Compound; Symmetry; Functional; Result
Cs2CuCrS4; Fddd; r²SCAN; "density 3.62 g/cm^3; energy relative to competing phases 8 meV atom⁻¹; cohesion energy 3.57 eV/atom; total DOS at the Fermi energy 0.54 per eV per atom"
LaZr4S8; R-3m; r²SCAN; "density 4.00 g/cm^3; energy relative to competing phases 21 meV atom⁻¹; cohesion energy 5.83 eV/atom; total DOS at the Fermi energy 0.30 per eV per atom"
La2Rh2Sn; P4/mbm; r²SCAN; "density 8.59 g/cm^3; energy relative to competing phases 47 meV atom⁻¹; cohesion energy 5.23 eV/atom; total DOS at the Fermi energy 0.56 per eV per atom"
Ca2BiVO6; Cmc21; r2SCAN+U; "density 4.93 g/cm^3; energy relative to competing phases -40 meV atom⁻¹"